DFT results

Task: estimate the HSE06 result for the (100) surface plane of Al4Ca (I4/mmm) (6.4 Å film).
Answer: work function 4.17 eV

Q: What does HSE06 give for a (0001) thin film of Hg3Eu (about 8 Å thick, with Y for the outermost Eu) (remark: doubtful: this k-mesh is coarse for a metal)?
A: The work function is 4.12 eV.

Q: What does r2SCAN give for the (11-20) surface plane of Ti3HfAs2P2 (P3m1) (7.1 Å film)?
A: The work function is 4.29 eV.

Task: estimate the PBEsol result for the (10-10) surface of Hf2Co3Al (P63/mmc) (13.0 Å film).
Answer: work function 3.97 eV